Computed values

InGaZnO4 (space group P2/m), Li on Zn's site, Ga and Zn ordered in rows, charge 0, spin 1/2, about C1 symmetry by PBEsol on HSE06 geometries → net spin on all the Ga atoms -0.01 electrons, net spin on all the In atoms 0.00 electrons, net spin on all the Li atoms 0.00 electrons, net spin on all the O atoms 0.97 electrons, net spin on all the Zn atoms 0.05 electrons
alpha-gallium nitride, $\mathrm{N_{i}}$, defect charge +2, electron spin 1/2, point symmetry ~C1 by DD-PBE0 on HSE06 geometries → net spin on all the Ga atoms 0.09 electrons, net spin on all the N atoms 0.92 electrons
quartz (silica) (space group P3$_{2}$21), ($\mathrm{H_{i}}$–$\mathrm{Ga_{Si}}$) defect complex, defect charge +1, electron spin 1/2, point symmetry ~C1 by DD-PBE0 on HSE06 geometries (remark: HSE06, which gave the structure, may spread the hole too far) → net spin on all the Ga atoms -0.01 electrons, net spin on all the H atoms 0.00 electrons, net spin on all the O atoms 1.02 electrons, net spin on all the Si atoms -0.01 electrons
beta-gallium oxide (space group C2/m), ($\mathrm{Vac_{Ga}}$–$\mathrm{N_{O}}$) defect complex, charge state +3, S = 1/2, at the Ga site coordinated by 4 O (average distance 1.84 Å) and the O site coordinated by 3 Ga (average distance 1.91 Å), approximately Cs symmetry by r2SCAN on HSE06 geometries → net spin on all the Ga atoms 0.03 electrons, net spin on all the N atoms 0.47 electrons, net spin on all the O atoms 0.51 electrons
3C-gallium phosphide, ($\mathrm{Vac_{P}}$–$\mathrm{Vac_{Ga}}$) defect complex, net charge +1, electron spin 1/2, roughly Cs local symmetry by DD-PBE0 on HSE06 geometries → net spin on all the Ga atoms 0.10 electrons, net spin on all the P atoms 0.91 electrons